Simulation summary

crystal	space group	system	theory	remark	surface energy [J/m²]
CrMoAs2	Pmc21, No. 26	(110) facet, 8.7 Å thick	DFT (PBEsol)	doubtful	1.47
Mg2Zn3Se5	I-4m2	(100) surface, 6.1 Å film	WC	doubtful: it includes the strain energy of another functional's geometry	0.55
MgPtCuIn	F-43m	(110) surface, 6.7 Å film	r2SCAN+SOC	-	1.07
Cs2K2CdP2	R-3m, No. 166	(11-20) facet, 14.4 Å thick	DFT (LDA)	doubtful: it includes the strain energy of another functional's geometry	0.31
potassium azide	R-3m, No. 166	(11-20) facet, 4.1 Å thick	DFT (r2SCAN)	-	0.17
La6RhSn2	P-62m	(10-10) surface, 22.0 Å film	hybrid DFT (HSE06)	doubtful: it includes the strain energy of another functional's geometry	0.75
Sn2Te5	C2/m, No. 12	(010) facet, 8.6 Å thick	DFT (r2SCAN)	-	0.30
Ru2Co3Ni2	Cm, No. 8	(010) facet, 7.1 Å thick	hybrid DFT (HSE06)	doubtful: it includes the strain energy of another functional's geometry	1.93